DFT results

Q: What does HISS give for the lanthanum palladium copper germanide La2PdCuGe2 in P-6m2, hexagonal?
A: The calculated energy gap is 0.00 eV.

Q: What does TASK give for La2Mn2O3Te2 in Immm, orthorhombic?
A: The net magnetization is 0.00 μB/atom.

Task: estimate the DFT (PBEsol) result for CuPt-ordered AsIn2Sb (remark: metallic, and in good metals electrons carry most of the heat; the lattice part leaves out scattering by electrons, so may be too high).
Answer: lowest zone-centre optic mode frequency (negative when imaginary) 34.92 cm^-1, average κ_L at 300 K 10.20 W/mK, in-plane (⊥ c) lattice thermal conductivity at 300 K 10.17 W/mK, lattice contribution to the c-axis thermal conductivity at 300 K 10.25 W/mK and average lattice thermal conductivity of the isotopically pure crystal at 300 K 10.24 W/mK

Task: estimate the HSE06+D3(BJ) result for NbTe2 in P63/mmc.
Answer: lowest zone-centre optic mode frequency (negative when imaginary) 26.72 cm^-1

Q: What does DFT (PBEsol) give for bismuth monotelluride in Fm-3m, cubic?
A: The DOS near E_F (about ±0.2 eV) is 0.790 states/eV per atom and the mean Fermi speed is 11.96 10⁵ m/s.

Q: What does r2SCAN meta-GGA give for wurtz-stannite copper zinc silicon sulfide (uniaxial [001] strain of +2.25%)?
A: The strain-induced change in total energy is 4.170 meV atom⁻¹ and the uniaxial stress (tension positive) is 3.313 GPa.

Q: What does HSE06 hybrid DFT give for MnZnSn intermetallic in P4/nmm, tetragonal (remark: not the ground state; without LO-TO splitting)?
A: The highest optical phonon frequency at Γ is 203 cm^-1.

Task: estimate the TM result for zinc-blende indium bismuthide.
Answer: formation energy per atom 0.13 eV atom⁻¹

Task: estimate the DFT-LDA result for Rh2CuAl3 intermetallic in P-3m1, trigonal.
Answer: volume per atom 12.9 Å3/atom

Q: What does PET-OMat-S (machine-learned potential) give for TaPt8 intermetallic in I4/mmm, tetragonal (uniaxial [100] strain of -1.6%) (remark: without LO-TO splitting)?
A: The highest optical phonon frequency at Γ is 176 cm^-1.

Q: What does HSE06 hybrid DFT give for Z-phase CrNTa (ε_biax = -0.75% in the (001) plane)?
A: The volume per atom is 10.8 Å3/atom.

Task: estimate the PET-OMAD-S (machine-learned potential) result for Li6SbAs in P4/mmm (1 + 1 superlattice).
Answer: bulk modulus K 35 GPa